First-principles data

## Ag3O (P-31m, trigonal)
r2SCAN results
avg. Bader charge (Ag): 0.35 e
avg. Bader charge (O): -1.05 e